r²SCAN+rVV10 run on monoclinic CaSb2S4 [C2, No. 5] finished: average Bader volume per Ca atom = 13.9 Å³, average Bader volume per Sb atom = 23.0 Å³, average Bader volume per S atom = 29.3 Å³
r2SCAN meta-GGA run on monoclinic Sr2CeRhO6 [P21/c, No. 14] finished: average Bader volume per Sr atom = 16.6 Å³, average Bader volume per Ce atom = 15.0 Å³, average Bader volume per Rh atom = 10.8 Å³, average Bader volume per O atom = 13.5 Å³
r2SCAN meta-GGA run on monoclinic Pa3Be2Si4 [C2/m, No. 12] finished: average Bader volume per Pa atom = 21.6 Å³, average Bader volume per Be atom = 4.5 Å³, average Bader volume per Si atom = 21.1 Å³
r²SCAN+rVV10 run on rhombohedral Nb3WS8 [R3m, No. 160] finished: average Bader volume per Nb atom = 12.4 Å³, average Bader volume per W atom = 13.4 Å³, average Bader volume per S atom = 22.5 Å³
r2SCAN meta-GGA run on Ruddlesden–Popper antiperovskite Li7O2Br3 finished: average Bader volume per Li atom = 3.4 Å³, average Bader volume per O atom = 18.5 Å³, average Bader volume per Br atom = 35.4 Å³
r2SCAN meta-GGA run on trigonal CaGeWO6 [P-31c, No. 163] finished: average Bader volume per Ca atom = 12.4 Å³, average Bader volume per Ge atom = 6.0 Å³, average Bader volume per W atom = 8.6 Å³, average Bader volume per O atom = 14.0 Å³
r²SCAN+U run on tetragonal Ba2FeReO6 [I4/mmm, No. 139] finished: average Bader volume per Ba atom = 21.1 Å³, average Bader volume per Fe atom = 9.2 Å³, average Bader volume per Re atom = 9.2 Å³, average Bader volume per O atom = 12.2 Å³
r2SCAN meta-GGA run on trigonal Nb3Mn8Ru [P3m1, No. 156] finished: average Bader volume per Nb atom = 15.8 Å³, average Bader volume per Mn atom = 13.1 Å³, average Bader volume per Ru atom = 19.5 Å³
r2SCAN meta-GGA run on VCo2Rh [P4/mmm] finished: average Bader volume per V atom = 9.2 Å³, average Bader volume per Co atom = 11.6 Å³, average Bader volume per Rh atom = 15.9 Å³
r2SCAN meta-GGA run on monoclinic Ir4Si5 [P21/m, No. 11] finished: average Bader volume per Ir atom = 20.8 Å³, average Bader volume per Si atom = 9.4 Å³
r2SCAN meta-GGA run on monoclinic Ca4PdAg [C2/c, No. 15] finished: average Bader volume per Ca atom = 19.8 Å³, average Bader volume per Pd atom = 44.3 Å³, average Bader volume per Ag atom = 58.1 Å³
r2SCAN meta-GGA run on tetragonal BaV2P2 [I4/mmm, No. 139] finished: average Bader volume per Ba atom = 25.5 Å³, average Bader volume per V atom = 11.8 Å³, average Bader volume per P atom = 26.0 Å³
r2SCAN meta-GGA run on orthorhombic Pt2Ga [Pmma, No. 51] finished: average Bader volume per Pt atom = 17.3 Å³, average Bader volume per Ga atom = 10.3 Å³
r²SCAN+rVV10 run on La4SBr5 [C2/m] finished: average Bader volume per La atom = 24.4 Å³, average Bader volume per S atom = 26.6 Å³, average Bader volume per Br atom = 37.5 Å³
r2SCAN meta-GGA run on tetragonal Sc5Ru3 [P4/mmm, No. 123] finished: average Bader volume per Sc atom = 12.8 Å³, average Bader volume per Ru atom = 29.2 Å³
r²SCAN+rVV10 run on orthorhombic C8H6Br2N2S [Pca21, No. 29] finished: average Bader volume per C atom = 9.5 Å³, average Bader volume per H atom = 5.9 Å³, average Bader volume per N atom = 15.6 Å³, average Bader volume per S atom = 26.5 Å³, average Bader volume per Br atom = 34.2 Å³